| crystal | symmetry | system | functional | remark | result |
|---|---|---|---|---|---|
| Mo3Se2S4 | - | 2D sheet | GGA-PBEsol | - | ionization energy 5.7 eV |
| HfSiO4 | I41/amd | (110) surface, 9.3 Å film | PW91 | doubtful: it includes the strain energy of another functional's geometry | surface energy 1.2 J/m2 |